Simulation summary

Formula & System & Method & Remark & Transition level above valence band of bixbyite In2O3 (+1/0) [eV] \\
\hline
O vacancy–N complex near the amorphous Al$_{2}$O$_{3}$/bixbyite In$_{2}$O$_{3}$(001) interface & depth in a-Al$_{2}$O$_{3}$ = 5.2 Å, relative to interface 1 & HISS & one site in one model; a metastable level in HSE06; includes a wider rearrangement of the stack; the same calculation in HSE06 missed its lab check & 2.50 \\